First-principles data

crystal	symmetry	case	functional	remark	result
(001) MgO/ZnO superlattice in the rock-salt structure	-	1:1 cation layers per repeat, no external stress	LDA	not checked against measurements	energy relative to 0.5 rock-salt MgO + 0.5 wurtzite ZnO 91.3 meV per formula unit
bare α-Al2O3(1-102)	-	ordered monolayer of the alcohol C8H18O (R-OH → RO* + H*, R = octyl, H* on a surface anion), 4.11 molecules per nm², 1 per cell	rev-vdW-DF2	this kind of calculation missed its lab check	monolayer thickness (from the uncoated surface's top atom to the molecules', not counting H) 8.5 Å
Ru substituting for Si at the coincidence interface of tetragonal WSi2(110) with Ti-terminated TiN(111)	-	most stable site, one solute atom per 0.71 nm², matched at 4:9 surface cells, rotated by 0.2°, TiN strained by 1.2% and 0.4%	r2SCAN	an idealized interface, with no sites tried inside the TiN	shortest Ru-W distance from the solute 2.55 Å; shortest Ru-Ti distance from the solute 2.59 Å; shortest Ru-Si distance from the solute 2.60 Å; shortest Ru-N distance from the solute 3.30 Å; Bader charge of the Ru solute -0.88 e; Hirshfeld magnetic moment of the Ru solute 0.00 μB
N vacancy with added H near the interface of SiO2 on the polar faces of GaN	-	interface 1 (SiO2 on Ga-polar GaN(0001)), 3.9 Å into the GaN	r2SCAN	one site in one model; the passivant doesn't stay bonded at the defect; the same calculation in HSE06 missed its lab check	transition level above valence band of GaN (+2/0) 1.55 eV
Co adatom on pseudomorphic 2 ML Pt/Ir(111)	-	-	RPBE	not checked against measurements; the added element's arrangement is assumed	hopping diffusion barrier in the easiest direction 0.163 eV
cubic Sc2O3	Ia-3	interstitial Pd, with the pure elements as reservoirs	HSE06	a lower state may be missing; a hybrid suits this metal reservoir poorly; not checked against measurements	formation energy with Fermi level in mid gap 4.39 eV; most stable charge with Fermi level in mid gap 1 e; formation energy with Fermi level at valence band top (charge +4) -3.12 eV; formation energy with Fermi level at valence band top (charge +3) -2.04 eV; formation energy with Fermi level at valence band top (charge +2) -0.75 eV; formation energy with Fermi level at valence band top (charge +1) 1.53 eV
a-InGaZnO (In:Ga:Zn = 5:1:6)	-	O atom (bonded to 2 In and 2 Zn at 1.99 to 2.21 Å), quenched, defect-free, sample ID 5	LAK on r2SCAN geometries	such values missed their lab check; a learned potential made the glass	quadrupole coupling C_Q of ¹⁷O -1.68 MHz
Mo on a Ni site at the Σ5 (310)[001] symmetric tilt grain boundary of CaF2-type NiSi2	-	Ni substitutional site, 0.9 Å off the boundary plane, 1 solute/0.92 nm²	r2SCAN	not checked against measurements	segregation energy from a substitutional site in bulk NiSi2 (negative if bound) -0.30 eV
RuSi	Pm-3m	Al migration by the interstitial mechanism	optB86b-vdW on r2SCAN geometries	not checked against measurements	migration barrier (in all three dimensions) 1.84 eV; solution energy at the highest saddle (against bulk Al) 7.21 eV; energy of the true interstitial above the lowest form, where it takes a host atom's site 1.83 eV; migration barrier as a true interstitial, never resting on a host atom's site 0.80 eV
α-cristobalite SiO2(101) with 4.9 single silanols per nm²	-	reaction O-Ge(OMe)3* + Sb(SiMe3)3 → O-Ge(OMe)2(Sb(SiMe3)2)* + SiMe3(OMe) (ligand swap with a co-reactant; following O-H* + Ge(OMe)4 → O-Ge(OMe)3* + MeOH; the grafted Ge is bonded to one O of the surface), 1.63 nm² cell	rev-vdW-DF2//r2SCAN+rVV10	not checked against measurements	activation barrier (from the adsorbed state) 0.72 eV; transition-state energy (relative to the separated reactants) 0.06 eV; reverse barrier (from the adsorbed products) 1.80 eV; overall barrier (largest rise from any state to a later one, desorption included) 0.72 eV
bare ruthenium (0001) substrate	-	band of the symmetric Ru-O stretch of O bonded to C and three Ru (mixed with the motion of the slab's own bonds; skeletal bend at Ru bonded to O and 9 Ru; one mode per cell) at the reacting site before the step OMe* → H2C=O* + H* (earlier: OMe is adsorbed alone), slab model with a cell area of 1.0 nm²	rev-vdW-DF2	-	mean length of the stretching bonds 2.153 Å
Nb(001)/Pca2_1-Hf0.5Zr0.5O2(001)/Nb(001) junction in short circuit	-	single-domain ordered-alloy slab with 8 cation planes, bcc niobium strained to fit it, atomically abrupt interfaces, polarization measured from the cubic fluorite structure	RPBE on r2SCAN+rVV10 geometries	not checked against measurements	out-of-plane electric field in the film (negative if it opposes the polarization) -1.6 MV/cm
bare RuAl(110)	-	ordered monolayer of the carboxylic acid C19H38O2 (R-COOH → RCOO* + ½ H2, R = octadecyl), 3.19 molecules per nm², 2 per cell	optB88-vdW on rev-vdW-DF2 geometries	not checked against measurements; r2SCAN+rVV10's magnetism here may be an artefact	reaction energy per molecule (from the uncoated surface and the gas, negative if favourable) -3.42 eV
(001)-oriented polar orthorhombic Hf0.5Zr0.5O2 (space group Pca2_1) between short-circuited (110)-oriented tungsten electrodes	-	8 cation planes thick, ordered alloy, bcc W strained to fit the film, abrupt single-domain model, polarization counted from cubic fluorite, with Mo in place of all the outermost cations and 1 O added for each outermost cation at its top interface	PBEsol on r2SCAN+rVV10 geometries	not checked against measurements; sensitive to spin	difference between the polarities in the two interfaces' mean electron barrier (polarized up minus down) -0.23 eV
cubic gallium phosphide	-	pair made of a vacancy on the Ga sublattice and an O-for-P substitution (VGa–OP), charge -1, spin 1/2, about C1 symmetry, nucleus: P with 4 Ga at 2.36 to 2.41 Å, 7.44 Å from the atom with the most spin	r2SCAN on HSE06 geometries	the isotropic part lacks core polarization	isotropic ³¹P hyperfine coupling a 38.7 MHz; axial ³¹P hyperfine coupling b (A∥ = a + 2b) 13.6 MHz
amorphous In-Ga-O with In:Ga = 3:1	-	O atom (bonded to 3 In; to 4 In without the defect; 2.94 Å from the defect) at an O vacancy holding one H (charge +1; as H on metal; the missing O was bonded to 4 In; nearest metals In at 2.2 Å, In at 2.3 Å, In at 2.3 Å, In at 2.4 Å and In at 3.6 Å)	r2SCAN	not checked against measurements; a learned potential made the glass; without the cell's charged background, about 0.2 eV higher per unit of positive charge; with the core hole its sign may differ	initial-state O 1s binding-energy shift (relative to its element's mean in the defect-free film) -0.34 eV; initial-state O 1s binding-energy shift (relative to the same atom without the defect) -0.35 eV
bare Co(0001)	-	intact adsorbed TiCl4, coverage 1.19 per nm²	r2SCAN on r2SCAN+rVV10 geometries	-	work function with the adsorbate 4.89 eV
single interstitial Co atom in a-La2O3	-	charge state +1, averaged over cells	r2SCAN	a learned potential made the glass	Bader charge of Co (at the transition state of migration) 0.65 e; net spin moment (at the transition state of migration) 2 μB; distance from Co to its nearest atom (at the transition state of migration) 1.78 Å; strain energy of the glass (at the transition state of migration) 0.95 eV
vitreous GeSe2	-	reaction Ge-Se + NH3 → Ge-NH2 + H-Se of one molecule with one Ge-Se bond, breaking one 2.37 Å bond, chosen for its low saddle-point energy, between an attacked Ge with 4 Se ligands and a leaving Se linking 2 Ge at an angle of 101°	r2SCAN on r2SCAN+rVV10 geometries	not checked against measurements; a learned potential made the glass	energy of the molecule beside the bond before it reacts (relative to the free gas and the empty glass) -0.18 eV
WBr5(ads) → WBr4(ads) + Br(ads) on WSi2(112) (tetragonal, Si termination, W precoverage 18.5 nm⁻²)	-	periodic surface cell of 1.24 square nanometres	RPBE//rev-vdW-DF2	the layer is metastable; no saddle, as the path falls straight to the products; a reactant or product has no intact minimum; further bonds break past the saddle	energy of the proposed path's top relative to the gas-phase reactant -7.14 eV
reaction Si2Cl6* → 2 SiCl3* on Ni-terminated δ-Ni2Si(100) (axes b < a < c) precovered with 3.8 Cl per nm²	-	periodic surface cell of 1.05 square nanometres	rev-vdW-DF2	this method missed its lab check on clean surfaces' barriers; the barrier may be too high, as the path starts above the reactants' lowest state; the surface itself rearranges; the layer rearranges into a higher form than its reference, and a lower one may exist; only an estimate, as no saddle converged; the clean surface's value is doubtful	energy of the transition state less that on the clean surface, both relative to the gas 0.06 eV
a single Ir adatom on Pt(111)	-	-	transition-state theory on PBEsol with r2SCAN+rVV10's prefactor	the same calculation in r2SCAN+rVV10 missed its lab check on barriers; the prefactor is assumed, and may be tenfold off	rate per path of exchange with a surface atom (25 °C) 7.7e-09 s⁻¹; rate per path of exchange with a surface atom (100 °C) 0.00011 s⁻¹; rate per path of exchange with a surface atom (250 °C) 5.6 s⁻¹; rate per path of exchange with a surface atom (400 °C) 2300 s⁻¹
monoclinic HfO2(001) on amorphous SiO2	-	Si atom (bonded to 1 H at 1.50 Å and 3 O at 1.61 to 1.63 Å; bonded to the added H; 1.1 Å into the amorphous SiO2 from the interface) at interstitial H (charge -1; 0.5 Å into the amorphous SiO2 from the interface) in a stack	r2SCAN ΔSCF on HSE06 geometries	atoms' shifts narrowly missed their lab check; one small model of the interface; the frozen core made Si's shifts 12% too large in test molecules	core-level Si 2p binding-energy shift (relative to the same atom without the defect) -0.86 eV
vacancy-compensated P21/c ZrO2 with 6.25 cation% Al and 1.56% of the O sites empty (dopants filling adjacent cation layers in sequence, layer normal along c of the polar phase)	-	fully relaxed Zr30Al2O63 supercell	r2SCAN+rVV10	not checked against measurements	mean optical permittivity 4.75
orthorhombic Hf0.5Zr0.5O2 between W(001) electrodes	-	O atom (bonded to 1 Hf at 2.04 Å and 2 Zr at 2.15 to 2.16 Å; 3.3 Å from the defect's centre; 3.6 Å into the orthorhombic Hf0.5Zr0.5O2 from the electrode's outer plane that the polarization points towards) at an O vacancy (2.0 Å into the orthorhombic Hf0.5Zr0.5O2 from the electrode's outer plane that the polarization points towards) in a stack	r2SCAN ΔSCF	atoms' shifts narrowly missed their lab check; one small model of the interface; the shift's zero is unsure by a few tenths of an eV	core-level O 1s binding-energy shift (relative to the mean line 3 to 5.5 Å from the metal in the orthorhombic Hf0.5Zr0.5O2 without the defect) -0.34 eV
Mg/Sn co-substituted wurtzite GaN with cation-site fractions of 16.7% Mg and 16.7% Sn	-	fully relaxed, single Ga32Mg8Sn8N48 SQS	LDA	not checked against measurements	electromechanical coupling kt² 3.7 %
cubic calcium fluoride	-	P-for-Ca substitution (PCa)	HSE06	this charge state isn't settled	displacement of the P atom from the lattice site (charge +1) 0.02 Å; displacement of the P atom from the lattice site (charge 0) 0.18 Å
a-InGaZnO (In:Ga:Zn = 1:1:2)	-	O atom (bonded to 1 In and 2 Ga at 1.87 to 2.11 Å), quenched, defect-free, sample ID 7	LAK on r2SCAN geometries	such values missed their lab check; a learned potential made the glass	quadrupole coupling C_Q of ¹⁷O 5.98 MHz
MnCl2(10-14)	-	top Mn atom (originally bonded to 5 Cl) carrying 1 CH3COO (the surface has 1 Cl fewer), 1.58 nm² cell	r2SCAN+rVV10	-	Bader charge of the Mn atom 1.43 e; total Bader charge of the ligands -0.77 e; outward displacement of the Mn atom -0.16 Å; length of the Mn atom's shortest bond to the surface 2.39 Å; number of the Mn atom's remaining bonds to the surface 4
reaction Ni(CH2CHCH2)(Cp)* → Ni(CH2CHCH)(Cp)* + H* on Ni/Si-terminated NiSi(111) precovered with 2.6 H per nm²	-	periodic surface cell of 1.16 square nanometres	RPBE//rev-vdW-DF2	the layer rearranges into a higher form than its reference, and a lower one may exist; the surface itself rearranges; the reactant is unbound in this method, so this means little	activation barrier from the adsorbed reactant 1.43 eV
amorphous Ga-Zn oxide (Ga:Zn = 5:1)	-	Ga atom (bonded to 5 O at 1.86 to 2.08 Å), defect-free, quenched sample 5	LAK on r2SCAN geometries	such values missed their lab check; a learned potential made the glass	quadrupole coupling C_Q of ⁷¹Ga -19.4 MHz
isolated In adatom on Mo(211)	-	-	PBEsol	the same calculation in r2SCAN+rVV10 missed its lab check on metal adatoms	adsorption energy from the free atom (negative if bound) -3.945 eV